Computed values

At the r²SCAN+rVV10 shifted to the HSE06 gap level, Ca2MgPbTe4 [P2/m, No. 10] shows a n(589 nm) at 5° from the a axis of 3.15, a refractive index for 589 nm light polarised parallel to the b-axis of 3.23 and a RI at 589 nm (close to the ab-plane normal) of 3.26.
At the r²SCAN+rVV10 level, As2Ca6PS [P21/c, No. 14] shows a NN Ca–P separation of 2.76 Å, a NN Ca–S separation of 2.77 Å and a NN Ca–As separation of 2.96 Å.